{"formula": "La3BiO6", "sg": "R-3", "xc": "DFT (r2SCAN)", "net spin moment [μB per atom]": 0.00}
{"formula": "Sc₃Ga₄", "sg": "Immm", "case": "(001) surface", "xc": "DFT-PBEsol", "electron work function [eV]": 2.83}